Computed values

With LDA, we obtain for BiTaTe4 [P2/m, No. 10] a computed band gap of 0.00 eV.
Experimentally, OsSi (P213) has a band gap of 0.34 eV (cubic). Calculations on FeSi-type osmium monosilicide [P2_13, No. 198] with PBE0@PBE yield a computed band gap of 1.64 eV.